DFT results

Y$_2$CuO$_4$ (I4/mmm) was studied in r2SCAN meta-GGA, where its mean spins with what they induce (Cu) equals 0.59 μB.

Within r2SCAN+U+rVV10, KMgTiCl6 (C2/c) is found to have a mean spins with what they induce (Ti) of 1 μB.

Within r2SCAN meta-GGA, Cs$_2$CuPdCl$_6$ (I4/mmm) is found to have a mean spins with what they induce (Pd) of 0.45 μB.

HgVS2 (Pmc21) was studied in r2SCAN meta-GGA (remark: With all its spins parallel, the crystal lies 22 meV per spin above this order in r2SCAN, which is far more than in the model. So its spins don't follow the model, and none of these values can be relied on), where its mean spins with what they induce (V) equals 0.87 μB.

Within r2SCAN meta-GGA, K$_2$NaZnF$_6$ (Fm$\bar{3}$m) is found to have a mean spins with what they induce (Zn) of 1 μB.

Within r2SCAN+U, K$_3$Co$_2$Cl$_2$F$_5$ (Imm2) is found to have a mean spins with what they induce (Co) of 3 μB.

Within r2SCAN meta-GGA, ZrFe$_2$P$_2$ (P$\bar{3}$m1) (remark: With all its spins parallel, the crystal lies 65 meV per spin above this order in r2SCAN, which is far more than in the model. So its spins don't follow the model, and none of these values can be relied on) is found to have a mean spins with what they induce (Fe) of 2.03 μB.

Within r2SCAN meta-GGA, FeSbO$_2$ (R$\bar{3}$m) is found to have a mean spins with what they induce (Fe) of 4.61 μB.

Within r2SCAN meta-GGA, VS (Cmcm) is found to have a mean spins with what they induce (V) of 2.61 μB.

Within r2SCAN+U, LiMoP2O7 (P21) is found to have a mean spins with what they induce (Mo) of 3 μB.

Within r2SCAN+U+rVV10, CoPd$_2$O$_6$ (P$\bar{3}$1m) is found to have a mean spins with what they induce (Co) of 1 μB.

Within r2SCAN meta-GGA, FeGa$_2$Se$_4$ (P$\bar{4}$2m) is found to have a mean spins with what they induce (Fe) of 4 μB.

Within r2SCAN+U, KEuPS4 (Pnma) is found to have a mean spins with what they induce (Eu) of 6.98 μB.

ZnAl2VO6 (C2/c) was studied in r2SCAN+U, where its mean spins with what they induce (V) equals 1 μB.

ZnAlMoO$_4$ (Cmcm) was studied in r2SCAN meta-GGA, where its mean spins with what they induce (Mo) equals 2.78 μB.

Within r2SCAN meta-GGA, MnGeO$_3$ ilmenite is found to have a mean spins with what they induce (Mn) of 4.95 μB.